Calculated properties

Within DFT (r2SCAN), TmAgSe2 (P212121) is found to have an effective mass of electrons of 0.87 m0.